First-principles data

Crystal & Symmetry & Theory & Result \\
\hline
CaTi2O4 & Cmcm & r2SCAN+U & minimum Ti–O interatomic distance 1.96 Å; minimum Ca–O interatomic distance 2.33 Å \\
GaTeF & Pnnm & r2SCAN+rVV10 & minimum Ga–F interatomic distance 1.79 Å; minimum Ga–Te interatomic distance 2.63 Å \\
Cu$_2$PuBr$_8$ & C2/m & r2SCAN+rVV10 & minimum Cu–Br interatomic distance 2.35 Å; minimum Pu–Br interatomic distance 2.76 Å \\
Al2Ti7O15 & C2/m & r²SCAN & minimum Al–O interatomic distance 1.74 Å; minimum Ti–O interatomic distance 1.84 Å \\